Simulation summary

At the r2SCAN level, KLiMn2As2 (P4/nmm) shows a magnetic moment per atom of 0.00 μ_B/atom. At the r2SCAN level, the (20-21) surface of ReAu5Bi3Sb9 (P-3) shows a surface formation energy of 0.56 J m⁻². According to r2SCAN, Mg2Ga2Al4O11 (C2/m) has an average volume per atom of 9.4 Å³ per atom. According to PET-MAD, on structures that it relaxed and DFT didn't, the (001) surface of Sr3Ru8O18 (C2/m) (remark: on the O side of (001), next to O) has a MLIP energy of adjacent coadsorbed H2 fragments (MLIP-relaxed structures) of -0.51 eV.